DFT results

With DFT-PBEsol, we obtain for YLuO3 (Pnma, no. 62) (+3% (100) biaxial strain) a V/N of 14 A^3/atom.

Calculations on Rh2Pt4In7Sn (Pm, no. 6) (-1.6% strain applied along the [100] axis) with DFT-PBEsol yield a V/N of 20 A^3/atom.